{"compound": "SiI4", "space_group": "I-43m", "method": "MGGAC", "lowest photon energy hν with α ≥ 10 μm⁻¹ [eV]": 4.607, "R(589 nm) [%]": 7.909, "589 nm refractive index": 1.782, "optical extinction coefficient at a wavelength of 589 nm": 0.000, "193 nm refractive index": 2.827, "optical extinction coefficient at a wavelength of 193 nm": 0.872}
{"compound": "VFe₄AlSi₂", "space_group": "R3m", "system": "ε_[0001] = -2.4%, uniaxial", "method": "v2-sregTM", "calculated energy gap [eV]": 0.00}